gaseous CoF(iPr-amd), name: (N,N'-diisopropylacetamidinato)fluorocobalt by ωB97M-V//ωB97X-D3(BJ) (remark: not a one-electron transition, so may not be a spectrum's first strong band) => Co(3d) character of the hole left by vertical ionisation 98 %, r_rms (ionized orbital, vertical ionization) 0.7 angstrom